First-principles data

[DFT (PBE)] MnO4Sr2 (I4/mmm): ρ_calc = 5.268 g/cc, ⟨dNN⟩ = 2.102 Å, lattice parameter a = 3.843 Å, c-axis lattice parameter = 12.56 Å, mean distance between the manganese site and the 6 closest atoms = 1.932 Å; vs measured: a = 3.787, c = 12.496 Å (β, K2NiF4 type, data taken at 300 and 4.2 K, neutron powder diffraction)
[revPBE] ordered Hf0.5Ti0.5Te2 (P-4m2) (remark: doubtful: it includes the strain energy of another functional's geometry): heat of formation = -0.4 eV atom⁻¹